Computed values

compound & space group & case & theory & remark & result \\
\hline
gas-phase dissociation SiH3(nPr)⁺ → SiH2(nPr)⁺ + H & - & - & ωB97M-V//ωB97X-D3(BJ) & not checked against measurements & dissociation energy at 0 K 1.11 eV \\
H$_2$O adsorbate on a bare m-ZrO$_2$(001) slab & - & coverage 0.93 × 10¹⁴ cm⁻², molecular state & r²SCAN+rVV10 & the surface is metastable, as it has a lower form; at best metastable, as a reacted form is lower in r2SCAN+rVV10 & net Bader charge on the adsorbate 0.02 e; vacuum level shift on adsorption -0.48 eV \\
bare amorphous InGaZnO4 & - & N atom (bonded to 3 Si, and to Zn of the surface) of intact adsorbed trisilylamine, coverage 0.86 per nm² & PBEsol ΔSCF on r²SCAN+rVV10 geometries & its lab check passed, but had no case like this; one small patch, and a learned potential made the glass; at best metastable, as a reacted form is lower & core-level N 1s binding energy (from the vacuum level of the adsorbate-free surface, calibrated to one measured line) 403.66 eV \\
gas-phase dissociation NtBu⁺ (rearranged) → (CH3)2CN + CH3⁺ & - & parent molecule: tert-butylnitrene & ωB97M-V//ωB97X-D3(BJ) & not checked against measurements & dissociation energy at 0 K 4.49 eV \\
cubic cobalt silicide (CoSi$_2$) & Fm$\bar{3}$m & random distribution of silicon vacancies, c = 5.8/100 per lattice site, or 9% relative to Si sites only, static ions, directional average & LDA + Kubo-Greenwood on PBEsol geometries & not checked against measurements & residual resistivity 109 μΩ cm; residual resistivity per defect concentration 19 μΩ cm per % of sites \\
bare Cu(111) & - & surface Cu atom (bonded to 9 Cu, and to Mo of the adsorbate; 0.1 Å below the adsorbate-free surface's top heavy atom; one of 2 alike) beside the adsorbed product of the step MoCl3* → MoCl2* + Cl* (earlier: MoCl5 dissociates at its bond to Cl, then the fragment gives Cl to the face), coverage 1.14 per nm² & r²SCAN ΔSCF on r²SCAN+rVV10 geometries & its lab check passed, but had no case like this; the product may have lower forms & core-level Cu 2p3/2 binding energy (from the Fermi level, calibrated to one measured line) 932.83 eV; core-level Cu 2p3/2 binding-energy shift (relative to the substrate's own line) 0.03 eV; initial-state part of the Cu 2p3/2 shift (relative to the substrate's own line) 0.15 eV; final-state (screening) part of the Cu 2p3/2 shift (relative to the substrate's own line) -0.12 eV \\
gallium arsenide (GaAs) & F$\bar{4}$3m & ordered S-for-As substitution (1 per 8 As sites), charge-neutral Ga$_8$As$_7$S cell with F$\bar{4}$3m symmetry, under [111] uniaxial tensile stress, remaining stresses zero & DFT-PBEsol & not checked against measurements; earlier instabilities weren't tested & ideal tensile strength (first peak of the true stress) 9.50 GPa; engineering tensile strain at the peak stress 12.5 %; change in the ideal tensile strength from the pure host's -26.1 % \\
otherwise H-covered Si(001)-2×1 & - & reaction SiH2Cl2(g) → SiHCl2* + H* (dissociative adsorption) at neighbouring atoms of two dimers in one row (bare Si and bare Si), 2.36 nm² cell & HSE06-D3(BJ)//r²SCAN+rVV10 & r2SCAN+rVV10 missed its lab check on barriers; a barrierless path may exist & activation barrier (from the adsorbed state) 0.14 eV; transition-state energy (relative to the separated reactants) -0.44 eV; reverse barrier 2.34 eV; overall barrier (largest rise from any state to a later one) 0.14 eV \\
dipolar dissociation (DD) channel e⁻ + BClBr → Cl⁻ + [BBr]⁺ + e⁻ (gas phase) & - & - & PBE0-D3(BJ)//ωB97X-D3(BJ) & not checked against measurements & thermochemical threshold energy at 0 K 9.79 eV \\
the reaction Ru(C2H5)Cp(CO)2* + O* → Ru(CH3CH)Cp(CO)2* + OH* on Ru(10-15) & - & - & RPBE//rev-vdW-DF2 & - & activation barrier from the separately adsorbed reactants 2.02 eV \\
cubic SrTiO3 & Pm-3m & Ru on Ti's site & DFT-r2SCAN & the spin is unsure & unpaired electrons (charge -2) 0.0; local moment on the Ru atom (charge +3, in its PAW sphere) 0.69 μB; local moment on the Ru atom (charge +2, in its PAW sphere) 1.32 μB; local moment on the Ru atom (charge +1, in its PAW sphere) 1.97 μB; local moment on the Ru atom (charge 0, in its PAW sphere) 1.44 μB; local moment on the Ru atom (charge -1, in its PAW sphere) 0.80 μB \\
4H-polytype SiC, (000$\bar{1}$) surface with bilayer steps, remaining dangling bonds terminated by H & - & reaction F* + H* → HF(g) (recombinative desorption) at an atom of a step's edge and the lower terrace's nearest (Si-F and C-H), surface supercell of 2.62 nm² & HSE06-D3(BJ)//r²SCAN+rVV10 & not checked against measurements; a state with two lone dangling bonds may have a lower, spin-polarized form & reaction energy (to the separated products) 5.11 eV; reaction energy (to the adsorbed products, before desorption) 4.75 eV; desorption energy of the gaseous product 0.36 eV \\